First-principles data

[GFN1-xTB (tight binding)] PbTe in Fm-3m, at 4 GPa: bulk modulus B = 113 GPa; vs measured: PbTe (NaCl type, Fm-3m) at ambient pressure: bulk modulus 41.1 GPa (single crystal, 298 K, ultrasonic)
[MACE-MPA-0 (machine-learned potential)] MnFeSi in P63/mmc: bulk modulus B = 132 GPa
[GFN1-xTB (tight binding)] GaB3P4 in Cm: bulk modulus B = 123 GPa
[PET-OMat-S (machine-learned potential)] Ga2AlNP2 in Imm2: bulk modulus B = 97 GPa
[SevenNet-l3i5 (machine-learned potential)] AuAg3Sn4 in P2/m: bulk modulus B = 60 GPa
[PET-MAD-S 1.6 (machine-learned potential)] AgCuIn4 in I422: bulk modulus B = 60 GPa
[MACE-MPA-0 (machine-learned potential)] BaPbSn2O6 in P4/mmm: bulk modulus B = 137 GPa
[PET-OMat-S (machine-learned potential)] CdZn2O3 in P6_3mc: bulk modulus B = 111 GPa